Crystal, Symmetry, Case, Method, Calculated band gap Eg [eV]
Hf2MoN2Ti, "Amm2, #38", "(010) facet, slab thickness = 7.5 Å", HISS, 0.0
SSe2Sn4Te, "P4/mmm, #123", -, r²SCAN, 0.0
FLi3Te, "Pm-3m, #221", -, HSE06, 3.6
Mg4Se3SnTe2, "Cm, #8", -, HSE03, 0.7